Computed values

Crystal, Space group, System, measured, Theory, Remark, Result
YAl3Ga2N6, P3m1, -2.4% biaxial strain in the (0001) plane, -, GW (G0W0@PBEsol), -, calculated energy gap 1.11 eV
Zr2InS3, P-3m1, -, -, DFT-PBEsol, -, mean density of states in a window of roughly ±0.2 eV centred on E_F 0.479 states/eV per atom
ZrVN2, P-6m2, -, -, PET-OMAD-S (machine-learned potential), -, V/N 12.0 Å³/atom
Y2AlSi2, Immm, +1.5% uniaxial strain along [010], -, DFT-r2SCAN, -, calculated energy gap 0.00 eV
Ag4PdNiSn2, Pm, +3% biaxial (001) strain at constant perpendicular cell length, -, DFT-PBEsol, -, "mean density of states in a window of roughly ±0.2 eV centred on E_F 0.470 states/eV per atom; elastic strain energy 22.48 meV/atom; average in-plane normal stress (+ tensile, − compressive) 6.689 GPa"
Cu2TlS2, I4/mmm, -, -, DFT-PBEsol, -, mean density of states in a window of roughly ±0.2 eV centred on E_F 0.538 states/eV per atom; ħω_p (directional average) 3.104 eV; Drude plasma frequency for light polarized in the basal plane 3.494 eV; free-carrier plasma energy in the c direction 2.121 eV; orientationally averaged ρλ figure of merit 19.85 10⁻¹⁶ Ω m²; resistivity–mean free path product in the basal plane 15.49 10⁻¹⁶ Ω m²
HfO2, P4_2/mnm, lattice parameters set to TiO2 values, "unstrained HfO2 (monoclinic, P21/c): highest zone-centre phonon 774 cm⁻¹ (highest Raman-active mode, Raman spectroscopy)", PET-MAD-S 1.6 (machine-learned potential), without LO-TO splitting, maximum zone-center phonon frequency (no LO-TO splitting) 1034 cm⁻¹
HfVMoC2, R3m, -, -, PET-OMAD-S (machine-learned potential), -, compression modulus 222 GPa